formula, space group, case, theory, remark, result, lab value
K2H2Te, C2/c, -, hybrid DFT (HSE06), doubtful, mh* (harmonic average over directions) 4.720 m_0, -
BaMgSi, "P6₃/mmc, hexagonal", -, DFT (PBEsol), -, calculated density 3.616 g/cm^3; avg. NN distance rNN 2.991 Å; unit-cell parameter a 4.702 Å; cell length c 9.099 Å; average Mg-site bond length (3 nearest neighbors) 2.715 Å, "BaMgSi (anti-PbFCl type, P4/nmm): density 3.81 g/cm³ (directly measured density)"
In₂AlGaP₂As₂, "P2, monoclinic", -, DFT (r2SCAN), -, mean atomic volume 24.2 Å³/atom, -
TiCo2CuAlGa, Pmm2, Pmm2 order with 50% unlike pairs, DFT (r2SCAN), -, 589 nm reflectivity 50.28 %; real part of the complex refractive index at 589 nm 4.090; k (589 nm) 2.645; real part of the complex refractive index at 193 nm 1.547; k (193 nm) 2.336, -